First-principles data

## low-density amorphous structure of InGaZnO₄ at 4.75 grams per cubic centimetre, O atom (bonded to 2 Ga and 2 Zn; 3.62 Å from the defect) at interstitial H (charge +1; as a hydroxyl; nearest metals Ga at 2.4 Å, Ga at 2.6 Å, Zn at 2.7 Å, Zn at 2.9 Å and In at 3.2 Å)
HSE06 on r²SCAN geometries results
remark: such values missed their lab check; a learned potential made the glass; the sign means little, as η is near 1
¹⁷O QCC (C_Q): -2.45 MHz

## reaction TiF4* + Si* → TiF3* + SiF* on Si-terminated C49-TiSi2(021) (axes a < c < b)
rev-vdW-DF2 results
remark: DFT didn't follow the whole path
d_TS(Ti-F), breaking bond: 1.91 angstrom
fluorine-silicon distance in the activated complex (bond being formed): 2.05 angstrom
TS imaginary mode frequency with a frozen slab (absolute value): 112 1/cm
net atomic Bader charges summed over the adsorbate in the transition state: -0.22 e
zero-point energy correction to the forward activation energy: -0.03 eV